Calculated properties

With a learned potential (on structures that it relaxed and DFT didn't), we obtain for Bi1 Hf1 Ni1 [Pmma, No. 51] (ion: Bi, by: vacancy, directions: 1) a ML-potential V_Bi hopping barrier E_mig for the easiest percolating pathway of 0.06 eV.